Calculated properties

| crystal | system | method | remark | O 1s binding energy shift in the initial-state approximation, relative to the O mean in the pristine film [eV] | ΔEB(O 1s, initial state) with respect to the same site in the defect-free cell [eV] |
|---|---|---|---|---|---|
| InGaZnO₄ in the amorphous phase | O atom (bonded to 1 In, 1 Ga and 2 Zn; 3.94 Å from the defect) at interstitial H (charge -1; as H on metal; nearest metals In at 1.8 Å, In at 2.0 Å, Ga at 2.7 Å, Zn at 2.7 Å and Zn at 3.0 Å) | r2SCAN | not checked against measurements; a learned potential made the glass; usually not the lowest form at this charge; includes a lasting rearrangement of the glass; without the cell's charged background, about 0.2 eV higher per unit of positive charge; with the core hole its sign may differ | 0.27 | 0.01 |